First-principles data

When an isolated sheet of CuPbO2 in P4mm (1 layer thick) is calculated with DFT-LDA (remark: doubtful), the workfunction is 5.80 eV.
We ran DFT-LDA on the (11-20) surface of AlCu in R-3m (6.9 Å film) and found that its workfunction is 4.37 eV.
When HfNi2Si2 (100) in I4/mmm (thickness t = 5.6 Å) is calculated with r2SCAN meta-GGA, the workfunction is 4.69 eV.
We ran DFT (PBEsol) on a (110) surface slab of calcium (approx. thickness 10 Å, Ba instead of the outermost Ca) and found that its workfunction is 2.41 eV.